Simulation summary

Sc in place of one Si atom 2.5 Å below the Si-terminated tetragonal WSi2(112) surface; rev-vdW-DF2; vertical position of Sc above the clean surface's outermost atoms: -2.45 Å; Sc off-centering distance: 0.14 Å; shortest Sc–Si distance: 2.62 Å; shortest Sc–W distance: 2.70 Å; QTAIM charge of Sc: 1.26 e; largest shift in a host atom's position: 0.54 Å
substitutional Sc atom in the top layer of W(110); rev-vdW-DF2; vertical position of Sc above the clean surface's outermost atoms: 0.38 Å; Sc off-centering distance: 0.38 Å; shortest Sc–W distance: 2.87 Å; QTAIM charge of Sc: 1.24 e; largest shift in a host atom's position: 0.10 Å